DFT results

Within DFT (LDA), Ca9SnGe2O3 [No. 164] (remark: doubtful: it includes the strain energy of another functional's geometry) is found to have a Ca3SnO–Ca3GeO mixing energy (Pm-3m endmembers as reference) of 2.706 meV atom⁻¹. A neutral As vacancy in InAs [Imm2] (under +2.25% of biaxial strain in the (110) plane, 32-atom cell) was studied in DFT-HSE06 (remark: doubtful), where its net spin magnetization integrated over the cell equals 1 Bohr magnetons. Within r2SCAN+rVV10, I substituting for S in demicheleite-(Br) (BiSBr) (1 in every 8 substituted) (remark: doubtful: it includes the strain energy of another functional's geometry) is found to have a ΔE_sub of 1.3 eV. Within SevenNet-0 (machine-learned potential), the Mg3P2(11-20) surface [No. 164] (film 6.2 angstroms in thickness) is found to have a surface energy σ of 0.8 J/m^2. Within DFT-PBEsol, the α-Zr(0001) surface [No. 194] (film 7.7 angstroms in thickness) is found to have a mean NN distance of 3.079 Å, a film thickness measured between the outermost atomic centers of 4.943 Å and a shortest interatomic distance of 3.079 Å. Within DFT-PBE, N substituting for O (site 1 of 2) in YInO3 [No. 155] (1 in every 18 substituted) is found to have a net spin magnetization integrated over the cell of 1 Bohr magnetons and a maximum atom-resolved spin moment of 0.650 Bohr magnetons. Within PBE+D3(BJ), a nanosheet of Hf2ZrSe3Te3 [No. 8] (2-layer slab) is found to have an average DOS within approximately ±0.2 eV of the Fermi level of 0.200 states/eV per atom. Within DFT-PBE, the (11-20) surface of SrLi4CTe [R3m] (4.3 Å film) (remark: doubtful: the cells may differ in a second way, such as a distortion that only some of them made, so their differences needn't come from the stated change) is found to have a surface energy σ of 0.3 J/m^2.